DFT results

According to DFT (PBEsol), Ta2Mo2Si2BC5 (space group Cm) (close pair) (remark: doubtful: the cells may differ in a second way, such as a distortion that only some of them made, so their differences needn't come from the stated change) has an energy change ΔE on forming the pair from isolated defects of -6.455 eV. According to PET-OMAD-S (machine-learned potential), a Ga_Zn center in ZnRh2Ta (space group I4/mmm) (1 in 8) has a substitution energy E_sub of -0.35 eV. At the r2SCAN+SOC level, a Ta_Ca center in La2MgCa (space group P4/mmm) (1 in 8) shows a substitution energy E_sub of 2.33 eV. At the r2SCAN+SOC level, a Li_Ga center (site 1 of 3) in Ga5Zr3 (space group Cmcm) (1 in 20) shows a mean density of states in a window of roughly ±0.4 eV centred on E_F of 0.376 states/eV per atom. According to HSEsol, a two-dimensional (2D) nanosheet of Sc2S3 has an E_vac − E_VBM of 7.77 eV. At the HSE06 hybrid DFT level, AlAg2(1 0 0) surface (space group P4/nmm) (5.7 Å film) shows a calculated electronic band gap of 0.00 eV. At the r2SCAN+rVV10 level, a neutral Va_F center in MnMgRb2F6 (space group Fm-3m) (40-atom cell) shows a net spin magnetisation per cell of 19 μ_B and a maximum site-projected spin moment of 4.429 μ_B. According to MACE-MPA-0 (machine-learned potential), Pd2Co3Fe (space group P-3m1) has an incompressibility of 172 GPa. At the HISS+SOC level, Al2YbSi2(11-20) surface (space group P-3m1) (4.1 Å film) shows a calculated electronic band gap of 0.98 eV. According to HSEsol, a (001) film of NaP (about 10 Å thick, with Cs for the outermost Na) has an electron affinity (EA) of 0.79 eV. According to PBEsol+DMFT, CuNi6Pt (space group P4/mmm) has a long-time d-shell moment in the paramagnet (maximum over sites) of 0.356 μ_B, a max. instantaneous d moment of 1.048 μ_B and a mass enhancement factor of 2.166. According to SOGGA, a neutral Ga-on-Ni antisite (next to 6 Ga, 1 Ge and 6 Ni) in Ni4Ga3Ge (space group R3) (32-atom cell, from the pure elements) (remark: doubtful: it includes the strain energy of another functional's geometry) has a formation energy E_f of 1.89 eV. According to DD-r2SCANH, a neutral Li_i center in SnSrK2Cl6 (space group R3) (30-atom cell) (remark: doubtful) has a calculated width of the largest electronic gap close to E_F of 3.379 eV. According to DFT (PBEsol), a neutral Co_Al center (site 2 of 2) in Al3Co4Ti (space group I4/mmm) (32-atom cell) (remark: doubtful: the cells may be in different spin or electronic states, so their differences needn't come from the stated change) has a DOS spin polarization near E_F of -12.71 % and a net spin magnetisation per cell of 3.044 μ_B. At the DFT (PBEsol) level, a film, in (001) orientation, of Ni2Pt (about 11 Å thick) shows a total magnetic moment per atom of 0.61 μB/atom. At the r2SCAN+rVV10 level, a Bi_Se center (site 2 of 2) in Pb3SSeTe (space group P3m1) (1 in 6) (remark: doubtful) shows a substitution energy E_sub of 2.22 eV. At the LDA+SOC level, a film, in (001) orientation, of Al4CoY2Ge2 (about 10 Å thick (on the ordered crystal's own axes), with La for the outermost Y) shows a mean density of states in a window of roughly ±0.2 eV centred on E_F of 0.628 states/eV per atom. At the MS2 level, a neutral Va_N center in Al3Sc3N2O6 (space group C2/m) (28-atom cell) shows a net spin magnetisation per cell of 1 μ_B and a maximum site-projected spin moment of 0.266 μ_B. At the AM05 level, a neutral In_Al center (site 2 of 5) in Al5In2As5Sb2 (space group Cm) (42-atom cell, from the pure elements) (remark: doubtful: it includes the strain energy of another functional's geometry) shows a formation energy E_f of 0.33 eV. At the HSE06 hybrid DFT level, a neutral Va_Ir center (site 3 of 3) in Ir5WTi6 (space group Cmmm) (36-atom cell) shows a mean density of states in a window of roughly ±0.4 eV centred on E_F of 0.456 states/eV per atom. According to DFT (PBEsol), ZnZr2O (space group Cmcm) has a formation energy from the elements of -1.46 eV atom⁻¹. According to DFT (PBEsol), Ba2SrAu6 (space group P6/mmm) has a mean atomic volume of 26.4 A^3/atom. At the PBEsol+DMFT level, the (11-20) surface of Mn2AuC (space group R-3m) (7.2 Å film) shows a long-time d-shell moment in the paramagnet (maximum over sites) of 3.173 μ_B and a max. instantaneous d moment of 3.415 μ_B. At the DFT (PBEsol) level, CuNi3Co6(1 1 0) surface (space group Amm2) (7.6 Å film) shows a work function φ of 4.67 eV.